| compound | space group | case | functional | substitution energy [eV] |
|---|---|---|---|---|
| C2GeSi3 | I-4m2, tetragonal | boron substitutional on carbon, 1 out of 10 | PET-MAD-S 1.6 (machine-learned potential) | -0.20 |